{"formula": "Sr2Ga2Si2PN5", "sg": "P1", "xc": "PBEsol", "remark": "without LO-TO splitting", "highest zone-center phonon frequency [cm-1]": 913}
{"formula": "monoclinic AgAl2O3Br", "sg": "Cm, #8", "case": "on the lattice of AgAl2O3I", "xc": "r2SCAN", "remark": "without LO-TO splitting", "highest zone-center phonon frequency [cm-1]": 873}